Computed values

| Compound | Symmetry | Case | Theory | Surface formation energy [J m-2] |
|---|---|---|---|---|
| hexagonal YRe2(10-10) | P63/mmc | 9.4 Å film | PET-MAD-S 1.6 (machine-learned potential) | 2.26 |